La2ZnGaN2 in P4mm; r²SCAN; volume per atom: 18.0 A^3/atom